When Co substituting for Al at the Σ3 (111)[11̄0] symmetric tilt grain boundary in IrAl with the CsCl structure (one solute atom per 0.62 nm²) is calculated with r2SCAN (remark: not checked against measurements; the fracture surfaces are metastable), the Rice-Wang strengthening energy per solute atom (positive = strengthening, negative = embrittling), solute left at its as-cleaved site is 0.43 eV, the ΔW_sep (solute at its as-cleaved surface site) is 0.11 J/m2 and the free surface segregation energy E_seg (bulk IrAl substitutional reference, solute not moved from its as-cleaved site, exothermic negative) is 0.83 eV.

We ran r2SCAN on an O vacancy near the interface of SiO2 on 4H-SiC(1-100) (5.5 Å into the amorphous SiO2 from interface 1, at a site bonded to 2 Si) (remark: one site in one model; one charge is only metastable; the same calculation in HSE06 missed its lab check) and found that its E(+1/0) − EV in terms of the 4H-SiC valence band edge is -0.13 eV.

When an O atom (bonded to 2 Ga and 2 Zn; 2.84 Å from the defect) at an O vacancy (charge 0; the missing O was bonded to 1 Ga and 2 Zn; nearest metals Ga at 1.5 Å, Zn at 1.6 Å, Zn at 1.8 Å, Zn at 2.9 Å and Zn at 3.8 Å) in amorphous GaZnO_x (Ga/Zn = 1/1) is calculated with r2SCAN (remark: not checked against measurements; a learned potential made the glass; with the core hole its sign may differ), the initial-state ΔBE(O 1s) vs. the O mean in the defect-free film is 0.41 eV and the initial-state O 1s core-level shift (CLS) from the same atom's binding energy in the pristine structure is -0.12 eV.

When an O interstitial defect near the Al₂SiO₅–GaN(0001) interface (3.1 Å into the amorphous Al2SiO5 from interface 2, the N face, (000-1), of GaN against Al2SiO5, bonded to 1 Al + 1 O at charge +1, bonded to 1 Al + 1 Si at charge -2) is calculated with HSE06 (remark: one site in one model), the net spin magnetic moment in charge state 0 is 0.00 Bohr magnetons, the shortest bond distance from the O atom, to a neighboring O, charge state 0 is 1.423 Å and the IAO charge of the O atom, charge state 0 is -0.42 e.

We ran HSE06 on a nearest-neighbor Hf_Ge–V_Ge pair in quartz-type germanium dioxide (charge -1, spin 1/2, about C1 symmetry, nucleus: O with 1 Ge at 1.70 Å and 1 Hf at 2.02 Å, part of the defect, 3.42 Å from the atom with the most spin) and found that its ¹⁷O Fermi contact term is 0.03 MHz, its uniaxial hyperfine constant b of the oxygen-17 nucleus (A∥ = a + 2b) is -0.21 MHz, its CQ(¹⁷O) is -6.55 MHz, its η is 0.23 and its net spin within the atom's Voronoi cell is 0.000 electrons.

We ran CCSD(T) with measured sublimation enthalpies on PtF₆ (g) + 3 HCOOH (g) = Pt (s) + 3 CO₂ (g) + 6 HF (g) and found that its ΔH_298K for the reaction is -11.93 eV.

When Ru on Cd's site in Mg3CdTe4 in P-43m (an ordered alloy) is calculated with r²SCAN+rVV10 with HSE06 band edges, the maximum stable charge state, q_max is 2 e and the lowest thermodynamically stable charge state is -1 e.

We ran ωB97X-D3(BJ) on the oxidative addition Rh(CH₂CHCH₂)(CO)(g) + CH₃OH(g) → RhH(CH₂CHCH₂)(CH₃O)(CO)(g) and found that its O···H distance for the cleaved bond in the product is 2.65 Å, its Mayer's bond order for the ruptured oxygen-hydrogen bond in the reaction product is 0.04, its length of the newly formed Rh–O bond in the product is 1.98 Å, its Mayer bond order between the newly bonded Rh and O atoms in the product is 0.70, its length of the newly formed Rh–H bond in the product is 1.50 Å and its Mayer bond order between the newly bonded Rh and H atoms in the product is 0.94.

When a 4-atom bismuth nucleus on the clean RuO₂(110) surface (unreacted with the surface) is calculated with r²SCAN+rVV10 (remark: this method missed its lab check; the slab's magnetism may be an artefact), the relative energy of the upright or heaped isomer with respect to the flat-lying isomer is 0.66 eV.

We ran RPBE on rescaled r²SCAN geometries on a freestanding (112) thin film (t = 0.2 nm) of diplatinum silicide in I4/mmm (1 atomic layer, 300 K, current along [1-10]) (remark: not checked against measurements) and found that its Sharvin conductance per unit width with EF shifted by -0.2 eV is 4.75 G₀/nm, its Sharvin conductance per unit width with EF shifted by -0.1 eV is 3.04 G₀/nm, its Sharvin conductance per unit width with EF shifted by +0.1 eV is 3.10 G₀/nm and its Sharvin conductance per unit width with EF shifted by +0.2 eV is 3.22 G₀/nm.

When an added Cl atom (bonded to 1 Zr at 2.40 Å and 2 Hf at 2.52 to 2.83 Å; 0.6 Å into the orthorhombic Hf0.5Zr0.5O2 from the interface) at an O vacancy with added Cl (charge +1; 0.6 Å into the orthorhombic Hf0.5Zr0.5O2 from the interface) in a stack of interface model of orthorhombic Hf₀.₅Zr₀.₅O₂(100) on a-SiO₂ is calculated with HSE06 (remark: one small model of the interface; the alloy is an ordered stand-in), the ground-state intrinsic atomic orbital charge q_IAO of Cl is -0.15 e.

When Sc on Zr's site next to Ti on Zr's site in monoclinic ZrO2 in P21/c (charge 0, spin 1/2, about C1 symmetry, nucleus: Zr with 7 O at 2.06 to 2.26 Å, 2.26 Å from the atom with the most spin) is calculated with DD-PBE0 on HSE06 geometries (remark: a lower, rearranged state exists), the e²qQ/h (⁹¹Zr) is -32.5 MHz and the net spin within the atom's Voronoi cell is -0.013 electrons.

We ran r2SCAN on a Ga atom (bonded to 4 O; 3.55 Å from the defect) at an O vacancy holding one H (charge -1; as H on metal; the missing O was bonded to 1 In and 2 Ga; nearest metals Ga at 1.8 Å, In at 2.4 Å, Ga at 2.8 Å, In at 3.4 Å and Ga at 3.5 Å) in amorphous In-Ga-Zn-O (In:Ga:Zn = 3:2:1) (remark: such values missed their lab check; a learned potential made the glass; it may ionize in a larger cell; metals trap two of the electrons, and in HSE06 such forms are almost never as stable as charge +1) and found that its nuclear quadrupole coupling constant C_Q of ⁷¹Ga is 17.7 MHz and its quadrupole asymmetry parameter η is 0.48.

When Mn_1 on Pd(111) is calculated with r²SCAN+rVV10 (remark: this method missed its lab check on metal adatoms; the slab's magnetism may be an artefact), the atomic adsorption energy with respect to the isolated atom (negative means binding) is -3.829 eV.

We ran rev-vdW-DF2 on H2 adsorbed on Mo(110) precovered with 12.5 NH per nm² (1.12 nm² cell) (remark: this method missed its lab check on clean surfaces) and found that its ΔE_ads (negative for stable adsorption) is -0.10 eV.

When a Zn atom (bonded to 4 O; 3.96 Å from the defect) at an O vacancy holding two H (charge +2; as one H on metal and a hydroxyl; the missing O was bonded to 3 Ga; nearest metals Ga at 1.6 Å, Ga at 2.6 Å, Ga at 3.0 Å, Ga at 3.3 Å and Ga at 3.3 Å) in amorphous GaZnO_x (Ga/Zn = 5/1) is calculated with HSE06 on r²SCAN geometries (remark: such values missed their lab check; a learned potential made the glass), the ⁶⁷Zn quadrupolar coupling constant C_Q is 37.8 MHz.